First-principles data

r²SCAN run on amorphous Ga2O3, 15 non-hydroxyl O atoms (those within 4 Å of the defect) at interstitial H (charge +1; as a hydroxyl; nearest metals Ga at 2.4 Å, Ga at 2.5 Å, Ga at 2.6 Å, Ga at 2.7 Å and Ga at 3.2 Å) (remark: not checked against measurements; a learned potential made the glass; without the cell's charged background, about 0.2 eV higher per unit of positive charge) finished: average initial-state O 1s core-level binding energy shift relative to the same atoms in the defect-free structure = 0.14 eV
r2SCAN+rVV10 on rescaled rev-vdW-DF2 geometries run on outward migration of atomic fluorine at the silicon-terminated (111) surface of CoSi2, the most weakly bound atom of an adsorbed layer of 10.1 F atoms/nm² (5 per cell), with the others left on the surface, from its most stable site 2.58 to 5.16 Å deep to that up to 2.58 Å deep (remark: not checked against measurements; the thin clean slab is slightly more stable with its upper planes slid) finished: overall ΔE‡ (no ZPE correction) = 0.61 eV
transition-state theory on rev-vdW-DF2//r2SCAN+rVV10 run on bare W(110), reaction C6H6N* + H2 → aniline + H* at a full inhibitor layer of aniline (bound by aniline → C6H6N* + ½ H2; 2.0 per nm²), 1.48 nm² cell, gas at 10 Pa (remark: r2SCAN+rVV10 missed its lab check on layers' densities and losses; a barrierless path may exist; includes a rearrangement of the surface; the adsorbed molecule has a nearly broken bond; the saddle covers only part of the step) finished: Arrhenius activation energy of the reaction from the adsorbed state at 250 °C = 0.13 eV, common logarithm of the forward reaction rate coefficient (per second, from the adsorbed state) at 250 °C = 11.7
scalar-relativistic LDA run on Fe–Sr pair (neutral atoms, isolated), lowest electronic state found, spin-unrestricted (remark: unlike r2SCAN's) finished: N↑ − N↓ at 0.45 Å separation = 2, N↑ − N↓ at 0.5 Å separation = 0.00, N↑ − N↓ at 1.5 Å separation = 0.00